Relaxed structures from a DFT study of Ca on Ga's site next to Ca on Ga's site in GaN (P63mc)

They can include metastable forms and reference structures, such as a clean host or a free molecule. Learned potentials proposed many of the starting structures, and made any amorphous part.

A periodic cell (Ca2Ga148N150, charge -2), relaxed in DD-r2SCAN (18.4% exact exchange):
300
Lattice="15.8551 0 0 -7.9275 13.7309 0 0 0 15.4707" pbc="T T T"
Ga 6.371 1.831 0.005
Ga 9.496 1.833 0.006
Ga 12.633 1.807 0
Ga -1.591 4.632 0
Ga 4.755 4.581 0
Ga 7.928 4.58 0.003
Ga 11.102 4.575 0.002
Ga -3.182 7.337 0.006
Ga 3.185 7.339 0.006
Ga 6.345 7.321 0.001
Ga 9.51 7.321 0.003
Ga -4.743 10.044 0.005
Ga 4.75 10.049 0.006
Ga -1.585 10.067 -0.002
Ga 7.923 10.068 0
Ga 0.002 12.816 -0.002
N 3.432 1.98 1.84
N -6.341 12.514 1.84
N 6.411 1.837 1.947
N 9.508 1.835 1.95
N 12.615 1.832 1.947
N -1.622 4.636 1.947
N 1.589 4.59 1.948
N 4.791 4.631 1.942
N 7.934 4.582 1.946
N 11.092 4.58 1.947
N -3.177 7.325 1.95
N 0.001 7.331 1.946
N 6.345 7.321 1.945
N 9.512 7.314 1.946
N -4.728 10.006 1.947
N 7.898 10.012 1.942
N -1.582 10.068 1.946
N 1.585 10.069 1.945
N -3.172 12.816 1.939
N 0.003 12.812 1.946
N 3.164 12.811 1.946
N 6.332 12.806 1.948
N 3.174 7.334 1.953
N 4.749 10.061 1.953
N -0.204 1.948 2.057
Ca 1.629 0.89 2.537
Ga 4.809 0.94 2.562
Ga 7.948 0.911 2.587
Ga 11.078 0.912 2.584
Ga 14.223 0.937 2.598
Ga -0.043 3.691 2.598
Ga 3.207 3.694 2.559
Ga 6.345 3.666 2.569
Ga 9.514 3.662 2.577
Ga 12.688 3.659 2.568
Ga -1.593 6.427 2.584
Ga 1.586 6.408 2.578
Ga 4.763 6.427 2.583
Ga 7.927 6.408 2.577
Ga 11.098 6.406 2.577
Ga -3.157 9.138 2.587
Ga 6.328 9.138 2.583
Ga 9.51 9.149 2.569
Ga 0.002 9.156 2.576
Ga 3.166 9.157 2.584
Ga -4.751 11.842 2.562
Ga -1.59 11.903 2.572
Ga 1.585 11.897 2.576
Ga 4.756 11.899 2.578
Ga 7.917 11.853 2.559
N 4.761 0.919 4.523
N 7.929 0.912 4.532
N 11.084 0.913 4.533
N 3.173 3.669 4.525
N 6.342 3.664 4.521
N 9.51 3.662 4.525
N 12.681 3.663 4.527
N -1.591 6.422 4.533
N 1.586 6.417 4.528
N 4.757 6.415 4.53
N 7.926 6.409 4.525
N 11.096 6.41 4.525
N 6.336 9.149 4.53
N -3.168 9.154 4.532
N -0.001 9.158 4.524
N 3.166 9.156 4.529
N 9.511 9.152 4.521
N -4.757 11.894 4.523
N -1.587 11.901 4.521
N 1.582 11.898 4.524
N 4.749 11.894 4.528
N 7.922 11.894 4.525
N 14.234 0.903 4.565
N -0.007 3.698 4.565
N 1.587 0.915 4.777
Ga -3.179 12.82 5.147
Ga -0.016 1.84 5.157
Ga 3.172 1.837 5.194
Ga 6.34 1.831 5.153
Ga 9.509 1.832 5.161
Ga 12.673 1.83 5.168
Ga -1.591 4.587 5.168
Ga 1.586 4.579 5.162
Ga 4.754 4.579 5.152
Ga 7.925 4.577 5.153
Ga 11.099 4.577 5.151
Ga -3.175 7.326 5.161
Ga 0 7.326 5.156
Ga 3.169 7.325 5.157
Ga 6.342 7.323 5.161
Ga 9.512 7.325 5.153
Ga -4.758 10.071 5.153
Ga -1.586 10.073 5.156
Ga 1.583 10.071 5.158
Ga 4.754 10.069 5.157
Ga 7.925 10.07 5.152
Ga -6.347 12.811 5.194
Ga -0.003 12.814 5.156
Ga 3.168 12.814 5.156
Ga 6.34 12.814 5.162
N -0.027 1.846 7.131
N 3.194 1.845 7.144
N 6.347 1.833 7.1
N 9.509 1.834 7.104
N 12.671 1.833 7.115
N -1.594 4.587 7.115
N 1.587 4.581 7.115
N 4.762 4.584 7.099
N 7.928 4.579 7.1
N 11.092 4.58 7.098
N -3.176 7.325 7.104
N -0.001 7.328 7.101
N 3.172 7.326 7.102
N 6.343 7.322 7.105
N 9.511 7.322 7.1
N -4.756 10.063 7.1
N -1.585 10.07 7.101
N 1.584 10.07 7.103
N 4.754 10.067 7.102
N 7.924 10.061 7.099
N -6.343 12.788 7.144
N -3.171 12.815 7.098
N 0 12.814 7.101
N 3.166 12.814 7.101
N 6.339 12.811 7.115
Ga 1.576 0.921 7.703
Ga 4.763 0.915 7.741
Ga 7.927 0.915 7.733
Ga 11.092 0.914 7.735
Ga 14.266 0.92 7.745
Ga -0.006 3.662 7.745
Ga 3.177 3.67 7.742
Ga 6.342 3.663 7.731
Ga 9.512 3.664 7.734
Ga 12.678 3.665 7.733
Ga -1.587 6.414 7.735
Ga 1.584 6.411 7.732
Ga 4.756 6.409 7.734
Ga 7.928 6.407 7.735
Ga 11.096 6.408 7.734
Ga -3.171 9.154 7.733
Ga -0.001 9.155 7.737
Ga 3.17 9.155 7.736
Ga 6.34 9.153 7.734
Ga 9.511 9.153 7.731
Ga -4.753 11.894 7.741
Ga -1.588 11.901 7.731
Ga 1.584 11.9 7.737
Ga 4.753 11.899 7.732
Ga 7.923 11.89 7.742
N 1.581 0.917 9.674
N 4.767 0.911 9.68
N 7.93 0.913 9.675
N 11.091 0.911 9.675
N 14.268 0.916 9.695
N -0.002 3.662 9.695
N 3.179 3.67 9.678
N 6.345 3.664 9.674
N 9.512 3.663 9.678
N 12.675 3.667 9.67
N -1.586 6.416 9.675
N 1.585 6.419 9.672
N 4.757 6.411 9.677
N 7.928 6.407 9.679
N 11.097 6.408 9.678
N 9.512 9.15 9.674
N -3.168 9.153 9.675
N 0 9.155 9.68
N 3.169 9.155 9.678
N 6.34 9.152 9.677
N -4.747 11.893 9.68
N -1.581 11.897 9.675
N 1.584 11.899 9.68
N 4.747 11.895 9.672
N 7.924 11.889 9.678
Ga 0.005 1.828 10.348
Ga 3.173 1.831 10.296
Ga 6.346 1.833 10.31
Ga 9.512 1.831 10.313
Ga 12.675 1.836 10.302
Ga -1.595 4.582 10.302
Ga 1.591 4.585 10.299
Ga 4.761 4.579 10.314
Ga 7.928 4.577 10.315
Ga 11.097 4.577 10.318
Ga -3.172 7.324 10.313
Ga 0 7.323 10.317
Ga 3.171 7.324 10.313
Ga 6.341 7.323 10.314
Ga 9.513 7.323 10.315
Ga -4.756 10.064 10.31
Ga -1.586 10.069 10.314
Ga 1.585 10.069 10.316
Ga 4.755 10.069 10.313
Ga 7.927 10.064 10.314
Ga -6.342 12.814 10.296
Ga -3.167 12.813 10.31
Ga 0 12.815 10.314
Ga 3.171 12.815 10.317
Ga 6.337 12.806 10.299
N 3.196 1.839 12.229
N 6.357 1.837 12.245
N 12.657 1.844 12.228
N -1.611 4.593 12.228
N 1.606 4.599 12.222
N -4.755 10.053 12.245
N -6.337 12.789 12.229
N -3.162 12.81 12.245
N 6.333 12.787 12.222
N 0.006 1.827 12.32
N 9.51 1.834 12.251
N 4.769 4.583 12.251
N 7.929 4.578 12.257
N 11.094 4.58 12.259
N -3.175 7.324 12.251
N 0 7.324 12.258
N 3.176 7.327 12.252
N 6.344 7.322 12.255
N 9.513 7.32 12.257
N -1.584 10.068 12.255
N 1.586 10.069 12.258
N 4.755 10.063 12.252
N 7.928 10.055 12.251
N 0.002 12.815 12.255
N 3.171 12.815 12.258
Ga 1.644 0.881 12.902
Ga 4.774 0.913 12.877
Ga 7.931 0.916 12.892
Ga 11.094 0.918 12.898
Ga 14.216 0.883 12.868
Ga 0.001 3.723 12.868
Ga 3.171 3.668 12.874
Ga 6.344 3.661 12.894
Ga 9.513 3.661 12.895
Ga 12.686 3.66 12.894
Ga -1.59 6.41 12.898
Ga 1.591 6.411 12.9
Ga 4.757 6.409 12.893
Ga 7.928 6.407 12.892
Ga 11.099 6.408 12.895
Ga -3.17 9.151 12.892
Ga 0 9.152 12.896
Ga 3.173 9.153 12.895
Ga 6.341 9.152 12.893
Ga 9.514 9.152 12.894
Ga -4.746 11.886 12.877
Ga -1.584 11.899 12.895
Ga 1.587 11.9 12.896
Ga 4.756 11.893 12.9
Ga 7.922 11.896 12.874
N 14.004 0.763 14.732
N -0.001 3.968 14.732
N 1.852 0.762 14.786
N 4.849 0.899 14.8
N 7.937 0.911 14.83
N 11.035 0.91 14.832
N 3.175 3.687 14.804
N 6.348 3.666 14.837
N 9.51 3.665 14.838
N 12.684 3.661 14.838
N 4.763 6.415 14.833
N 7.928 6.407 14.835
N 11.094 6.408 14.838
N -1.613 6.465 14.832
N 1.614 6.467 14.837
N -3.163 9.148 14.83
N 6.339 9.144 14.833
N 9.512 9.147 14.837
N 0.002 9.161 14.837
N 3.169 9.155 14.835
N -4.696 11.828 14.8
N 4.719 11.845 14.837
N -1.572 11.892 14.836
N 1.58 11.895 14.837
N 7.907 11.883 14.804
Ca -0.018 1.841 15.343
Ga 3.274 1.835 15.434
Ga -6.295 12.724 15.434
Ga 1.594 4.627 15.462
Ga 0 7.326 15.465
Ga 1.586 10.069 15.469
Ga -3.168 12.813 15.454
Ga 3.168 12.814 15.465
Ga 6.302 12.783 15.462

A periodic cell (Ca2Ga148N150, charge -1, net moment 1 μB), relaxed in r2SCAN:
300
Lattice="15.919 0 0 -7.9595 13.7863 0 0 0 15.5531" pbc="T T T"
Ga 6.397 1.839 0.005
Ga 9.528 1.842 0.003
Ga 4.777 4.602 -0.001
Ga 7.958 4.6 0.001
Ga 11.141 4.596 -0.001
Ga -3.199 7.37 0.003
Ga 3.2 7.37 0.005
Ga 6.371 7.35 0.001
Ga 9.546 7.351 0.001
Ga -4.762 10.083 0.005
Ga 4.768 10.086 0.005
Ga 7.954 10.105 -0.001
N 3.412 1.966 1.867
N -6.365 12.605 1.867
N -3.183 12.866 1.948
N 6.425 1.843 1.956
N 9.547 1.844 1.957
N 12.671 1.848 1.951
N -0.338 2.033 2.04
N -1.633 4.645 1.951
N 1.595 4.602 1.961
N 4.807 4.643 1.951
N 7.964 4.601 1.954
N 11.135 4.6 1.955
N 9.549 7.345 1.954
N -3.192 7.353 1.957
N 0.002 7.356 1.955
N 3.19 7.361 1.96
N 6.371 7.35 1.953
N -4.752 10.057 1.956
N -1.588 10.107 1.955
N 1.593 10.109 1.953
N 4.771 10.1 1.96
N 7.933 10.059 1.951
N 0.004 12.865 1.955
N 3.181 12.863 1.955
N 6.363 12.86 1.961
Ca 1.55 0.943 2.472
Ga 4.82 0.935 2.583
Ga 7.974 0.914 2.601
Ga 11.108 0.91 2.601
Ga 3.229 3.704 2.584
Ga 6.371 3.679 2.586
Ga 9.547 3.679 2.594
Ga 12.722 3.683 2.594
Ga 1.6 6.445 2.596
Ga 7.959 6.434 2.593
Ga 11.138 6.435 2.594
Ga -1.602 6.467 2.601
Ga 4.785 6.451 2.599
Ga -3.173 9.18 2.601
Ga 0.003 9.195 2.591
Ga 3.18 9.193 2.599
Ga 6.357 9.173 2.599
Ga 9.551 9.185 2.586
Ga -4.768 11.901 2.583
Ga -1.595 11.949 2.587
Ga 1.59 11.943 2.591
Ga 4.77 11.934 2.596
Ga 7.957 11.894 2.584
Ga 14.199 0.889 2.654
Ga -0.038 3.801 2.654
N 4.777 0.921 4.547
N 3.185 3.683 4.55
N 6.368 3.678 4.544
N 9.549 3.676 4.548
N 7.958 6.434 4.547
N 11.142 6.435 4.548
N -0.001 9.193 4.546
N 9.55 9.189 4.544
N -4.778 11.945 4.547
N -1.593 11.948 4.544
N 1.589 11.947 4.546
N 7.954 11.943 4.55
N 7.96 0.916 4.554
N 11.133 0.917 4.554
N 14.299 0.907 4.593
N -0.004 3.706 4.593
N 12.734 3.677 4.553
N -1.596 6.443 4.554
N 1.592 6.44 4.551
N 4.776 6.439 4.553
N -3.182 9.191 4.554
N 3.18 9.193 4.551
N 6.363 9.187 4.553
N 4.77 11.944 4.551
N 1.576 0.927 4.722
Ga -0.011 1.844 5.222
Ga 3.175 1.838 5.206
Ga 6.363 1.838 5.183
Ga 9.544 1.84 5.191
Ga 12.718 1.841 5.209
Ga -1.604 4.609 5.209
Ga 1.603 4.602 5.204
Ga 4.776 4.597 5.184
Ga 7.956 4.596 5.184
Ga 11.138 4.598 5.185
Ga -3.189 7.358 5.191
Ga 0 7.357 5.187
Ga 3.185 7.355 5.188
Ga 6.368 7.352 5.191
Ga 9.549 7.354 5.184
Ga -4.778 10.113 5.183
Ga -1.592 10.113 5.185
Ga 1.589 10.111 5.187
Ga 4.773 10.107 5.188
Ga 7.958 10.108 5.184
Ga -6.372 12.874 5.206
Ga -3.19 12.87 5.178
Ga -0.004 12.865 5.185
Ga 3.18 12.864 5.187
Ga 6.366 12.854 5.204
N 6.37 1.84 7.137
N 9.548 1.84 7.141
N 4.779 4.6 7.137
N 7.959 4.597 7.137
N 11.138 4.598 7.136
N -3.188 7.354 7.141
N -0.001 7.356 7.138
N 3.184 7.355 7.139
N 6.368 7.352 7.142
N 9.549 7.352 7.137
N -4.777 10.106 7.137
N -1.592 10.11 7.138
N 1.59 10.11 7.14
N 4.773 10.108 7.139
N 7.956 10.104 7.137
N -3.184 12.867 7.135
N -0.001 12.866 7.138
N 3.179 12.866 7.138
N 3.195 1.847 7.168
N 12.726 1.84 7.157
N -0.023 1.851 7.177
N -1.598 4.602 7.157
N 1.591 4.598 7.156
N -6.37 12.852 7.168
N 6.365 12.866 7.156
Ga 1.586 0.922 7.768
Ga 4.779 0.919 7.779
Ga 7.957 0.918 7.775
Ga 11.134 0.916 7.781
Ga 14.322 0.921 7.802
Ga -0.005 3.679 7.802
Ga 3.19 3.68 7.784
Ga 6.367 3.677 7.774
Ga 9.548 3.678 7.778
Ga 12.727 3.681 7.782
Ga -1.594 6.442 7.781
Ga 1.591 6.439 7.778
Ga 4.776 6.435 7.778
Ga 7.959 6.433 7.778
Ga 11.14 6.435 7.778
Ga -3.185 9.193 7.775
Ga -0.001 9.193 7.78
Ga 3.182 9.191 7.779
Ga 6.366 9.19 7.778
Ga 9.55 9.19 7.774
Ga -4.774 11.945 7.779
Ga -1.594 11.949 7.774
Ga 1.589 11.948 7.78
Ga 4.77 11.945 7.778
Ga 7.959 11.94 7.784
N 1.586 0.922 9.739
N 4.783 0.916 9.728
N 7.96 0.917 9.725
N 11.135 0.915 9.727
N 3.19 3.682 9.729
N 6.37 3.678 9.725
N 9.55 3.677 9.729
N 12.726 3.681 9.725
N -1.593 6.442 9.727
N 1.591 6.444 9.725
N 4.776 6.436 9.728
N 7.959 6.433 9.73
N 11.141 6.434 9.729
N -3.182 9.191 9.725
N 0 9.192 9.731
N 3.182 9.192 9.729
N 6.365 9.189 9.728
N 9.55 9.187 9.725
N -4.77 11.943 9.728
N -1.589 11.946 9.725
N 1.591 11.947 9.731
N 4.766 11.943 9.725
N 7.957 11.939 9.729
N 14.327 0.921 9.756
N -0.002 3.675 9.756
Ga 0.004 1.835 10.42
Ga 3.188 1.839 10.359
Ga 6.371 1.84 10.364
Ga 9.548 1.838 10.368
Ga 12.722 1.843 10.361
Ga -1.603 4.603 10.361
Ga 1.6 4.605 10.358
Ga 4.78 4.598 10.369
Ga 7.958 4.596 10.37
Ga 11.139 4.597 10.373
Ga -3.186 7.355 10.368
Ga 0 7.354 10.373
Ga 3.184 7.354 10.369
Ga 6.367 7.353 10.369
Ga 9.55 7.353 10.37
Ga -4.776 10.106 10.364
Ga -1.592 10.11 10.368
Ga 1.591 10.11 10.371
Ga 4.774 10.108 10.369
Ga 7.959 10.105 10.369
Ga -6.367 12.862 10.359
Ga -3.18 12.865 10.364
Ga -0.001 12.867 10.368
Ga 3.182 12.866 10.373
Ga 6.363 12.855 10.358
N 3.209 1.846 12.302
N 6.381 1.844 12.309
N 9.545 1.842 12.316
N 12.705 1.851 12.297
N -1.619 4.615 12.297
N 1.614 4.618 12.291
N 4.786 4.601 12.317
N 7.96 4.597 12.321
N 11.137 4.599 12.324
N -3.19 7.355 12.316
N 0 7.353 12.324
N 3.189 7.357 12.317
N 6.369 7.351 12.319
N 9.55 7.351 12.321
N -4.775 10.094 12.309
N -1.591 10.108 12.319
N 1.592 10.109 12.322
N 4.774 10.102 12.317
N 7.959 10.098 12.317
N -6.362 12.841 12.302
N 6.359 12.836 12.291
N -3.176 12.862 12.309
N 0.001 12.867 12.319
N 3.183 12.866 12.324
N 0.005 1.835 12.412
Ga 4.797 0.915 12.948
Ga 14.262 0.88 12.935
Ga 3.186 3.683 12.946
Ga 0 3.751 12.935
Ga -4.762 11.931 12.948
Ga 7.954 11.942 12.946
Ga 1.66 0.879 12.975
Ga 7.96 0.919 12.959
Ga 11.131 0.92 12.964
Ga 6.369 3.676 12.962
Ga 9.548 3.676 12.962
Ga 12.732 3.678 12.959
Ga -1.599 6.443 12.964
Ga 1.599 6.442 12.968
Ga 4.777 6.435 12.961
Ga 7.959 6.433 12.96
Ga 11.142 6.435 12.962
Ga -3.184 9.189 12.959
Ga 0 9.191 12.964
Ga 3.185 9.19 12.962
Ga 6.366 9.188 12.961
Ga 9.552 9.189 12.962
Ga -1.59 11.946 12.963
Ga 1.591 11.947 12.964
Ga 4.772 11.937 12.968
N 14.056 0.766 14.817
N -0.003 3.986 14.817
N 1.853 0.768 14.884
N 4.866 0.903 14.882
N 7.966 0.914 14.907
N 11.075 0.913 14.911
N 3.186 3.699 14.89
N 6.372 3.679 14.915
N 9.547 3.68 14.916
N 12.733 3.677 14.917
N 4.782 6.441 14.911
N 7.959 6.433 14.912
N 11.137 6.435 14.916
N -1.621 6.495 14.911
N 1.621 6.492 14.917
N -3.176 9.187 14.907
N 0.002 9.198 14.914
N 3.181 9.192 14.913
N 6.364 9.181 14.911
N 9.551 9.185 14.915
N -4.717 11.877 14.882
N -1.579 11.94 14.913
N 1.586 11.943 14.914
N 4.739 11.893 14.917
N 7.94 11.934 14.89
Ca -0.021 1.85 15.335
Ga 3.294 1.842 15.52
Ga 12.672 1.817 15.537
Ga -1.606 4.66 15.537
Ga 1.603 4.651 15.541
Ga 0.001 7.359 15.546
Ga -6.316 12.769 15.52
Ga 6.325 12.829 15.541
Ga -3.177 12.863 15.539
Ga 3.178 12.862 15.546
Ga -1.591 10.109 15.551
Ga 1.592 10.109 15.551
Ga 0.001 12.867 15.551

A periodic cell (Ca2Ga148N150, charge -2), relaxed in r2SCAN:
300
Lattice="15.919 0 0 -7.9595 13.7863 0 0 0 15.5531" pbc="T T T"
Ga 6.396 1.838 0.006
Ga 9.534 1.84 0.007
Ga 12.685 1.815 0
Ga -1.597 4.65 0
Ga 4.774 4.599 0.001
Ga 7.96 4.599 0.003
Ga 11.147 4.593 0.003
Ga -3.195 7.366 0.007
Ga 3.198 7.368 0.007
Ga 6.37 7.351 0.002
Ga 9.548 7.35 0.003
Ga -4.762 10.085 0.006
Ga -1.591 10.108 -0.001
Ga 1.592 10.109 -0.001
Ga 4.769 10.09 0.007
Ga 7.955 10.109 0.001
Ga 0.002 12.867 -0.001
N 3.443 1.986 1.85
N -6.366 12.569 1.85
N -3.185 12.868 1.948
N 6.436 1.844 1.956
N 9.547 1.842 1.959
N 12.668 1.84 1.956
N 1.594 4.607 1.957
N 4.81 4.649 1.952
N 7.966 4.601 1.955
N 11.137 4.599 1.956
N -1.627 4.653 1.956
N 9.55 7.344 1.955
N -3.19 7.354 1.959
N 0.001 7.36 1.955
N 3.187 7.363 1.962
N 6.371 7.351 1.954
N -4.747 10.048 1.956
N -1.588 10.109 1.955
N 1.591 10.11 1.954
N 4.768 10.102 1.962
N 7.93 10.053 1.952
N 0.003 12.864 1.955
N 3.177 12.862 1.955
N 6.359 12.859 1.957
N -0.201 1.954 2.065
Ca 1.636 0.894 2.557
Ga 4.827 0.944 2.577
Ga 7.98 0.915 2.601
Ga 11.123 0.916 2.598
Ga 14.283 0.942 2.612
Ga -0.042 3.703 2.612
Ga 3.219 3.707 2.573
Ga 6.37 3.68 2.583
Ga 9.552 3.677 2.591
Ga 12.739 3.674 2.583
Ga 1.592 6.433 2.592
Ga 7.959 6.434 2.591
Ga 11.143 6.432 2.591
Ga -1.6 6.452 2.598
Ga 4.783 6.453 2.597
Ga -3.17 9.175 2.601
Ga 0.002 9.193 2.591
Ga 3.179 9.193 2.598
Ga 6.354 9.175 2.597
Ga 9.549 9.186 2.583
Ga -4.772 11.891 2.577
Ga 1.591 11.945 2.591
Ga 4.776 11.948 2.592
Ga 7.95 11.902 2.573
Ga -1.597 11.951 2.586
N 4.78 0.923 4.545
N 3.185 3.683 4.547
N 6.368 3.678 4.544
N 9.549 3.677 4.548
N 12.733 3.677 4.55
N 7.958 6.434 4.548
N 11.141 6.435 4.548
N -0.001 9.195 4.547
N 9.55 9.189 4.544
N -4.777 11.943 4.545
N -1.594 11.949 4.544
N 1.588 11.946 4.547
N 7.954 11.943 4.547
N 7.961 0.916 4.555
N 11.129 0.916 4.555
N 14.293 0.907 4.587
N -0.007 3.712 4.587
N -1.597 6.447 4.555
N 1.593 6.442 4.551
N 4.776 6.441 4.552
N -3.181 9.191 4.555
N 3.179 9.193 4.552
N 6.361 9.186 4.553
N 4.769 11.943 4.551
N 1.593 0.918 4.802
Ga -0.015 1.847 5.187
Ga 3.185 1.844 5.223
Ga 6.365 1.838 5.182
Ga 9.547 1.839 5.189
Ga 12.725 1.837 5.196
Ga -1.596 4.605 5.196
Ga 1.592 4.597 5.191
Ga 4.773 4.597 5.18
Ga 7.957 4.596 5.182
Ga 11.144 4.595 5.18
Ga -3.187 7.355 5.189
Ga -0.001 7.355 5.184
Ga 3.182 7.355 5.185
Ga 6.367 7.353 5.189
Ga 9.55 7.354 5.182
Ga -4.777 10.112 5.182
Ga -1.592 10.113 5.184
Ga 1.589 10.111 5.186
Ga 4.773 10.11 5.185
Ga 7.957 10.112 5.18
Ga -6.373 12.863 5.223
Ga -3.192 12.872 5.175
Ga -0.003 12.866 5.184
Ga 3.181 12.866 5.184
Ga 6.366 12.866 5.191
N 6.373 1.84 7.137
N 9.548 1.841 7.141
N 4.781 4.602 7.136
N 7.959 4.597 7.136
N 11.137 4.599 7.135
N -3.188 7.354 7.141
N -0.001 7.357 7.138
N 3.184 7.356 7.139
N 6.368 7.352 7.141
N 9.55 7.351 7.136
N -4.775 10.104 7.137
N -1.591 10.11 7.138
N 1.59 10.111 7.14
N 4.773 10.108 7.139
N 7.956 10.102 7.136
N -3.184 12.867 7.135
N 0 12.866 7.138
N 3.179 12.865 7.138
N 12.723 1.841 7.152
N -0.027 1.853 7.168
N 3.207 1.853 7.181
N -1.601 4.605 7.152
N 1.594 4.599 7.152
N -6.369 12.84 7.181
N 6.365 12.863 7.152
Ga 1.582 0.924 7.746
Ga 4.783 0.919 7.784
Ga 7.959 0.919 7.775
Ga 11.137 0.918 7.777
Ga 14.324 0.923 7.788
Ga -0.006 3.677 7.788
Ga 3.19 3.685 7.785
Ga 6.367 3.678 7.773
Ga 9.55 3.678 7.776
Ga 12.729 3.68 7.775
Ga -1.594 6.439 7.777
Ga 1.591 6.437 7.774
Ga 4.776 6.435 7.776
Ga 7.96 6.433 7.777
Ga 11.141 6.433 7.776
Ga -3.184 9.191 7.775
Ga -0.001 9.192 7.779
Ga 3.182 9.191 7.778
Ga 6.366 9.19 7.776
Ga 9.55 9.19 7.773
Ga -4.772 11.942 7.784
Ga -1.594 11.949 7.773
Ga 1.59 11.948 7.779
Ga 4.772 11.947 7.774
Ga 7.955 11.938 7.785
N 1.588 0.921 9.725
N 4.786 0.914 9.731
N 7.962 0.917 9.726
N 11.136 0.915 9.725
N 14.325 0.92 9.746
N -0.002 3.677 9.746
N 3.191 3.685 9.73
N 6.371 3.679 9.724
N 9.55 3.678 9.729
N 12.726 3.681 9.721
N -1.592 6.442 9.725
N 1.591 6.444 9.723
N 4.776 6.436 9.727
N 7.96 6.433 9.729
N 11.142 6.434 9.729
N -3.181 9.19 9.726
N 0 9.192 9.731
N 3.182 9.192 9.729
N 6.365 9.189 9.727
N 9.551 9.187 9.724
N -4.767 11.941 9.731
N -1.587 11.945 9.725
N 1.591 11.947 9.731
N 4.766 11.943 9.723
N 7.955 11.937 9.73
Ga 0.005 1.835 10.405
Ga 3.185 1.838 10.353
Ga 6.372 1.84 10.366
Ga 9.551 1.838 10.369
Ga 12.726 1.843 10.358
Ga -1.601 4.6 10.358
Ga 1.597 4.604 10.356
Ga 4.78 4.598 10.37
Ga 7.959 4.595 10.371
Ga 11.142 4.596 10.373
Ga -3.184 7.353 10.369
Ga 0 7.353 10.373
Ga 3.184 7.354 10.369
Ga 6.367 7.353 10.369
Ga 9.552 7.353 10.371
Ga -4.775 10.105 10.366
Ga -1.592 10.11 10.369
Ga 1.592 10.11 10.372
Ga 4.774 10.109 10.369
Ga 7.959 10.105 10.37
Ga -6.367 12.865 10.353
Ga -3.179 12.864 10.367
Ga 0 12.867 10.369
Ga 3.183 12.867 10.373
Ga 6.363 12.858 10.356
N 3.209 1.846 12.294
N 6.383 1.845 12.309
N 9.548 1.841 12.316
N 12.708 1.851 12.293
N -1.617 4.612 12.293
N 1.612 4.617 12.287
N 4.788 4.602 12.316
N 7.961 4.597 12.321
N 11.138 4.598 12.323
N -3.188 7.354 12.316
N 0 7.353 12.323
N 3.189 7.357 12.317
N 6.37 7.351 12.319
N 9.551 7.35 12.321
N -4.774 10.093 12.309
N -1.591 10.108 12.32
N 1.592 10.109 12.322
N 4.774 10.103 12.317
N 7.96 10.096 12.316
N -6.362 12.841 12.294
N 6.359 12.839 12.287
N -3.175 12.862 12.309
N 0.002 12.866 12.32
N 3.184 12.866 12.323
N 0.006 1.835 12.385
Ga 4.793 0.917 12.947
Ga 14.274 0.887 12.939
Ga 0.001 3.738 12.939
Ga 3.184 3.683 12.944
Ga -4.766 11.934 12.947
Ga 7.954 11.944 12.944
Ga 1.651 0.885 12.972
Ga 7.963 0.92 12.962
Ga 11.139 0.921 12.967
Ga 6.369 3.676 12.964
Ga 9.551 3.676 12.964
Ga 12.737 3.675 12.963
Ga -1.596 6.436 12.967
Ga 1.597 6.437 12.969
Ga 4.777 6.435 12.962
Ga 7.96 6.433 12.962
Ga 11.144 6.434 12.964
Ga -3.183 9.187 12.962
Ga 0 9.189 12.965
Ga 3.185 9.19 12.964
Ga 6.367 9.189 12.962
Ga 9.552 9.189 12.964
Ga -1.59 11.947 12.965
Ga 1.593 11.948 12.965
Ga 4.775 11.941 12.969
N 14.063 0.767 14.811
N -0.001 3.981 14.811
N 1.857 0.766 14.864
N 4.867 0.903 14.878
N 7.968 0.914 14.908
N 11.08 0.914 14.911
N 3.187 3.701 14.882
N 6.373 3.68 14.915
N 9.548 3.68 14.916
N 12.736 3.676 14.916
N 4.782 6.441 14.911
N 7.96 6.433 14.913
N 11.138 6.434 14.916
N -1.619 6.49 14.911
N 1.62 6.492 14.915
N -3.175 9.185 14.908
N 0.002 9.197 14.914
N 3.181 9.192 14.913
N 6.364 9.181 14.911
N 9.551 9.184 14.915
N -4.716 11.876 14.878
N -1.579 11.94 14.914
N 1.587 11.943 14.914
N 4.739 11.894 14.915
N 7.939 11.932 14.882
Ca -0.018 1.848 15.427
Ga 3.285 1.842 15.518
Ga 1.599 4.645 15.545
Ga 0 7.356 15.548
Ga -6.321 12.777 15.518
Ga 6.328 12.836 15.545
Ga -3.181 12.865 15.538
Ga 3.181 12.865 15.548
